Simulation summary

Mg on Ga's site next to Mg on Ga's site in zinc-blende GaP (F-43m) (charge -1, spin 1/2, about C2v symmetry, nucleus: Mg with 4 P at 2.45 to 2.49 Å, part of the defect, 2.49 Å from the atom with the most spin, mean of 2 alike) was studied in r2SCAN on HSE06 geometries (remark: probably depends on the cell's size; the isotropic part lacks core polarization), where its A_iso(²⁵Mg) equals 1.33 MHz and its b(²⁵Mg) = (A∥ − a)/2 equals -0.82 MHz.

Within r2SCAN on HSE06 geometries, a Ga–Ga defect pair (Ga_Mg–Ga_Mg) in rock-salt MgO (charge -1, spin 1/2, about C2h symmetry, nucleus: Mg with 6 O at 2.07 to 2.12 Å, 4.23 Å from the atom with the most spin, mean of 2 alike) (remark: this charge is never the stable one; the isotropic part lacks core polarization) is found to have an A_iso(²⁵Mg) of -2.36 MHz and a b(²⁵Mg) = (A∥ − a)/2 of -0.19 MHz.